Calculated properties

According to PET-MAD-S 1.6 (machine-learned potential), a neutral P-on-Sb antisite (site 1 of 2) in In3Ga2P2Sb3 (space group C2) (30-atom cell, from the pure elements) has an E_form of -0.2 eV.
At the evGW0@r2SCAN level, In2Te5(I) (space group Cc, no. 9) shows a theoretical maximum gap around the Fermi energy of 1.460 eV and a theoretical HOMO-LUMO energy gap ΔEHL of 1.460 eV.
According to r2SCAN, a neutral missing Cr atom (v_Cr) (14-fold site) in RuCr8 (space group I4/mmm, no. 139) (27-atom cell) has a density of states N(E) averaged over approximately EF ± 0.4 eV of 0.822 states/eV per atom.
According to TM, a Cu2AgNi(1 0 0) slab (space group I4/mmm, no. 139) (5.6 Å film) (remark: doubtful: it includes the strain energy of another functional's geometry) has a surface energy of 2.0 J/m2.